CN₃Nb₄ in P3̄m1, trigonal, +0.5% [0001] uniaxial strain by PBEsol → mean transverse normal strain -0.182 %
GeMg₄O₈Si in P3m1, trigonal, +1.6% [0001] uniaxial strain by r2SCAN → mean transverse normal strain -0.370 %
RuCo2Si6 in P-3m1, -1.5% uniaxial strain along [0001] by PBEsol → mean transverse normal strain 0.551 %
CdO₃Zn₂ in P6₃mc, hexagonal, +2.4% [0001] uniaxial strain by PBEsol → mean transverse normal strain -0.907 %
GaInN₂ in P4̄m2, tetragonal, +1.5% [001] uniaxial strain by PBEsol → mean transverse normal strain -0.560 %
Ag₂S₆TeV₃ in P6̄2m, hexagonal, +2.4% [11̄00] uniaxial strain by r2SCAN → mean transverse normal strain -0.473 %
Al₃As₂P in P3m1, trigonal, -2% [112̄0] uniaxial strain by PBE → mean transverse normal strain 0.483 %
Zn5Ga in P-6m2, -1.5% uniaxial strain along [1-100] by PBEsol → mean transverse normal strain 0.912 %
BaLi₂O₇Ta₂ in I4/mmm, tetragonal, -1.5% [110] uniaxial strain by r2SCAN → mean transverse normal strain 0.630 %
Al₂C₃N₃Nb₈ in P3̄m1, trigonal, +0.75% [0001] uniaxial strain by PBE → mean transverse normal strain -0.195 %
BaHfO₆SnSr in Pmmm, orthorhombic, +1.6% [010] uniaxial strain by r2SCAN → mean transverse normal strain -0.388 %
orthorhombic Ba₂Cu₃LaO₇, +1% [001] uniaxial strain by PBEsol (remark: doubtful) → mean transverse normal strain -0.250 %
C₂WZr in P6̄m2, hexagonal, +1.2% [11̄00] uniaxial strain by PBEsol → mean transverse normal strain -0.250 %
In2GaPAs2 in P3m1, +3% uniaxial strain along [0001] by PBEsol → mean transverse normal strain -0.637 %
AlCdInO₄ in R3m, rhombohedral, -0.5% [0001] uniaxial strain by PBEsol → mean transverse normal strain 0.190 %
NiAs-type SbTi, +1% [0001] uniaxial strain by PBEsol → mean transverse normal strain -0.451 %
Al₂CoRu in P4/mmm, tetragonal, +3% [001] uniaxial strain by PBEsol → mean transverse normal strain -0.914 %
MgCd5Se3Te3 in P3m1, +0.5% uniaxial strain along [0001] by PBEsol → mean transverse normal strain -0.152 %
SiTa₃ in P4₂/n, tetragonal, -0.8% [001] uniaxial strain by r2SCAN → mean transverse normal strain 0.230 %
AgCoMn₂Sb₂ in R3m, rhombohedral, -3% [112̄0] uniaxial strain by PBE → mean transverse normal strain 1.202 %
Mg₃S₅SeZn₃ in P3m1, trigonal, -2.25% [112̄0] uniaxial strain by r2SCAN → mean transverse normal strain 0.675 %
Mg₂O₅Zn₃ in R3m, rhombohedral, -2% [0001] uniaxial strain by PBE → mean transverse normal strain 0.552 %
BaGaLiP₂ in I4̄m2, tetragonal, -1% [001] uniaxial strain by PBEsol → mean transverse normal strain 0.231 %
HfGeSi4N8 in I-4, +1% uniaxial strain along [001] by PBEsol → mean transverse normal strain -0.333 %
AsK₂SbSn₂ in P3m1, trigonal, -2% [11̄00] uniaxial strain by PBE → mean transverse normal strain 0.548 %
Ge₂Si in P3m1, trigonal, +1.5% [112̄0] uniaxial strain by PBEsol → mean transverse normal strain -0.312 %
CuP2BiSe6 in P-31c, +1.5% uniaxial strain along [11-20] by PBE+D3(BJ) → mean transverse normal strain -0.527 %
Co₄MnNi₃ in P4̄m2, tetragonal, +1% [001] uniaxial strain by PBEsol → mean transverse normal strain -0.360 %
Hf3Zr2N5 in R-3m, +3% uniaxial strain along [010] by PBE → mean transverse normal strain -0.773 %
InGaAl2O6 in R3, +2.4% uniaxial strain along [0001] by PBEsol → mean transverse normal strain -0.453 %
anatase TiO2 in I41/amd, +2% uniaxial strain along [001] by LDA → mean transverse normal strain -0.575 %
Li₂NbO₆Ta in R3, rhombohedral, +2% [0001] uniaxial strain by PBE → mean transverse normal strain -0.504 %